Within DFT-PBEsol, the band of the O-H stretch of weakly hydrogen-bonded OH bonded to two Hf (one mode per cell) at the reacting site after the step O-H* + SiH3(NSi2H6) → O-SiH3* + disilazane on hydroxylated monoclinic HfO2(-111), with 2.3 terminal OH and 2.3 bridging OH per nm² (1.3 nm² cell) (remark: such values missed their lab check in r2SCAN+rVV10; the product may have lower forms) is found to have a wave number (harmonic) of 3408 cm^-1. Within LC-ωPBE-D3(BJ)/SMD//B3LYP-D4, the Si-N bond-breaking reaction in wet etching of silicon nitride (modeled as a Si(NHSiH$_3$)(NH$_2$)$_2$-NH$_2$ cluster) by aqueous OH⁻ with N(CH$_3$)$_4$⁺ (reactants plus 3 explicit H2O, preformed etchant complex conc. 1 M, associative mechanism) (remark: this method missed its lab check; in ωB97M-V/SMD it lies below a neighboring minimum, so is no barrier from that side) is found to have a ΔG(separated reactants → TS2) at 25 °C (H transfer) of 31.8 kJ mol⁻¹ and a Gibbs free energy of TS3 (Si-N bond cleavage) relative to the separated reactants at 25 °C of 23.7 kJ mol⁻¹. H_i defect in amorphous In-Sn-Zn oxide, cation ratio In:Sn:Zn = 4:1:1 (model 2 (150 atoms/cell)) was studied in DFT-r2SCAN (remark: a learned potential made the glass; not checked against measurements), where its E$_{mean}$ over all O sites − E$_{min}$ (lowest found), charge state +1 equals 0.80 eV and its standard deviation of the energy over all O sites, charge +1 equals 0.38 eV. Within HSE06-D3(BJ)//r²SCAN+rVV10, the ligand transfer F* + Al(CH3)3 → CH3* + AlF(CH3)2, which hands CH3 to a top Y atom (originally bonded to 3 O and 3 F) on fluorinated (111) surface of cubic bixbyite Y$_2$O$_3$, 3.1 F atoms/nm² (surface unit cell of 1.94 nm²) (remark: not checked against measurements) is found to have an overall reaction energy, separated reactants to separated products of 0.84 eV, an energy of reaction from the isolated reactants to the adsorbed products, without desorption of -2.13 eV and an E$_{des}$ of the gaseous product of 2.97 eV. Within HSE06 (partly with r²SCAN force constants) + T-matrix and Boltzmann transport, the point defect B$_{\mathrm{O}}$ in wurtzite beryllium monoxide (q = -3, defect density 1×10²⁰ cm⁻³, without phonon-carrier scattering, orientational average) (remark: the same calculation in r2SCAN missed its lab check on dopants that give free carriers; the defect's scattering is probably a little low) is found to have a LTC at room temperature with the defect modelled solely by changes in interatomic force constants of 144 W/(m K). An O atom (bonded to 4 In at 2.07 to 2.38 Å) in amorphous indium gallium oxide with an atomic In:Ga ratio of 1:1 (non-defective cell, melt-quench realization 5) was studied in LAK on r²SCAN geometries (remark: such values missed their lab check; a learned potential made the glass), where its ¹⁷O QCC (C_Q) equals -1.97 MHz. Within r²SCAN on HSE06 geometries, the point defect Mg$_{\mathrm{B}}$ in hexagonal boron nitride (at the measured lattice, charge 0, spin 1/2, about C1 symmetry, nucleus: B with 3 N at 1.39 to 1.47 Å, 3.02 Å from the atom with the most spin) is found to have a ¹¹B quadrupolar coupling constant C$_Q$ of 3.80 MHz and a ∫(ρ↑ − ρ↓) dV over the atom's Voronoi cell of -0.001 electrons. Within DFT-r2SCAN, Si on P's site in zinc-blende InP (F-43m) (charge -1, Td symmetry, local vibrational mode: the only one, 3-fold degenerate) is found to have a proportion of the vibrational mode's kinetic energy localised on the silicon of the defect of 0.71, a kinetic energy distribution (KED) fraction for the most strongly contributing of 4 In atoms located 2.53 Å from the defect Si of 0.03, a fraction of the mode's kinetic energy on an In atom 2.53 Å from the defect's Si (2nd largest fraction among 4 such atoms) of 0.03, a fraction of the mode's kinetic energy on an In atom 2.53 Å from the defect's Si (3rd largest fraction among 4 such atoms) of 0.03 and a proportion of the mode's vibrational kinetic energy localized on one In neighbor 2.53 Å from the Si of the defect (4th highest of 4 such neighbors) of 0.03. Within HSE06 ΔSCF on r²SCAN geometries, Hf on Ga's site next to interstitial O in beta-Ga2O3 (C2/m) (charge +1, on the Ga site with 6 O at 1.94 to 2.07 Å and the O site with 3 Ga at 1.84 to 1.94 Å, atom: Ga with 5 O at 1.82 to 2.05 Å, 2.1 Å from the defect) (remark: such values missed their lab check, which had only other elements) is found to have a Ga 2p BE shift referenced to the same crystallographic site in the pristine host of 0.81 eV and a ΔE$_B$(Ga 2p) relative to the perfect-crystal Ga site average of 0.85 eV. An O atom (neighbours Ga at 1.84 Å (which has 4 O), Ga at 2.08 Å (6 O), In at 2.13 Å (4 O), In at 2.39 Å (6 O)) in non-crystalline In–Ga–Zn oxide with [In]:[Ga]:[Zn] = 3:2:1 (quenched, defect-free, sample ID 5, 1 eV broadening applied, energy calibrant: measured ZnO peak) was studied in r²SCAN with half a core hole (remark: such values missed their lab check; a learned potential made the glass), where its O K-edge onset energy (σ = 0.25 Mb) equals 532.12 eV, its O K-edge XAS centroid (528–548 eV) equals 538.71 eV, its oxygen K-edge absorption peak energy (1st of 3 peaks) equals 534.1 eV, its energy of the 2nd of 3 maxima in the oxygen K-edge X-ray absorption spectrum equals 536.2 eV and its O K-edge absorption peak energy (3rd of 3 peaks) equals 538.4 eV. An O atom (bonded to 1 Al at 1.77 Å and 2 Zn at 1.88 to 2.02 Å; 2.8 Å from the defect's centre; 0.4 Å into the amorphous Al2O3 from the interface) at an O vacancy (charge 0; 0.1 Å into the amorphous Al2O3 from the interface) in a stack of amorphous Al2O3 on amorphous InGaZn4O7 was studied in DFT-HSE06 (remark: one small model of the interface; includes a wider rearrangement of the stack), where its ground-state IAO charge of O equals -1.13 e. one oxygen atom introduced into the amorphous Ir$_{45}$Ta$_{55}$ structure (mean over cells, equilibrium with ideal triplet O$_2$ gas at half occupancy of the most stable site) was studied in DFT-r2SCAN (remark: not checked against measurements; the glass itself settled at a site, which makes this unsure; a most stable site has a host atom moved to another place, and a lower one may have been missed; a site's energy may be too low, if the glass itself settled; a learned potential made the glass), where its log₁₀ P (gas pressure P in bar) at 25 °C equals -118.4, its log₁₀ P (gas pressure P in bar) at 100 °C equals -92.7 and its log₁₀ P (gas pressure P in bar) at 400 °C equals -47.2. A Mo atom (bonded to 1 H at 1.85 Å and 10 Mo at 2.62 to 3.16 Å; bonded to the added H; 2.0 Å into the electrode from the electrode's outer plane) at interstitial H (3.3 Å into the electrode from the electrode's outer plane) in a stack of Mo(110)/a-Al$_2$O$_3$/Mo(110) stack with 6.2 extra O atoms per nm² was studied in PBEsol ΔSCF on r²SCAN geometries (remark: atoms' shifts narrowly missed their lab check; one small model of the interface; the stack has a lower, rebuilt form), where its Mo 3d BE shift vs. the same atom without the defect equals -0.06 eV, its initial-state part of the defect-induced Mo 3d BE shift (same atom, with vs. without the defect) equals -0.04 eV and its final-state (screening) contribution to the Mo 3d binding energy shift relative to the same atom in the defect-free structure equals -0.02 eV. Arsenic incorporated on the silicon sublattice neighboring vanadium incorporated on the silicon sublattice in 4H-carborundum (4H polytype, charge 0, spin 1, on the hexagonal site of Si and the quasi-cubic site of Si, about Cs symmetry, nucleus: Si with 4 C at 1.85 to 1.90 Å, 3.02 Å from the atom with the most spin, mean of 2 alike) was studied in DFT-HSE06 (remark: the isotropic part lacks core polarization), where its isotropic part of the ²⁹Si hyperfine tensor equals -17.6 MHz and its A$_{dip}$(²⁹Si) (A∥ = A$_{iso}$ + 2A_dip) equals -0.97 MHz. Within r²SCAN+rVV10, CF$_2$ on AlN(10$\bar{1}$0) with every top Al capped by one OH and every top N capped by one H (coverage 1.08 per nm², reacted: CHOF2 (with OH from the surface, on Al)) (remark: not checked against measurements; the surface is metastable, as it has a lower form; other products may be lower) is found to have a reaction energy for chemisorption from the gas, with reaction at the surface (negative = exothermic) of -1.52 eV. A lattice Ga atom given an initial recoil energy in gallium(III) antimonide (F$\bar{4}$3m) (11.9 eV PKA bonded to 4 Sb, 144-atom supercell, 0 K, recoil along [1 1 0.17], 28° from the direction to a bonded neighbor, impact parameter 0.5 Å relative to the Ga atom 4.3 Å ahead, single trajectory) was studied in HSE06 on r²SCAN geometries (remark: not checked against measurements), where its maximum potential energy along the trajectory relative to the perfect crystal equals 10.32 eV.